Calculated properties

adsorbed Mo(HBr)(NH2)Br2 on β-phase Mo2N(001) with a mixed Mo–N termination was studied in rev-vdW-DF2 (remark: some starts fell apart, so it may be short-lived), where its net atoms-in-molecules (AIM) charge of the adsorbate equals -0.77 e, its adsorbate-induced work function change, one adsorbate per 1.08 nm² equals -0.34 eV and its highest harmonic vibrational frequency of the adsorbate equals 3412 cm⁻¹.

Within rev-vdW-DF2, Ti(HBr)(NH)Br2 adsorbed on the N/Ti termination of TiN(100) (remark: some starts fell apart, so it may be short-lived) is found to have a net atoms-in-molecules (AIM) charge of the adsorbate of -0.54 e, an adsorbate-induced work function change, one adsorbate per 1.07 nm² of 0.49 eV and a highest harmonic vibrational frequency of the adsorbate of 3416 cm⁻¹.